DFT results

With rev-vdW-DF2, we obtain for the elementary step MoO2Cl2* → MoOCl2* + O* on CO-covered Mo(110) with 7.1 preadsorbed CO per nm² (1.12 nm² cell) a d(Mo–O) at the transition state for the bond being cleaved of 2.60 angstrom, a magnitude of the imaginary vibrational wavenumber at the saddle point, slab kept rigid of 58 1/cm, a total net Bader charge of the adsorbed species in the TS geometry of -1.73 e and a zero-point vibrational energy correction to the forward reaction barrier of -0.01 eV.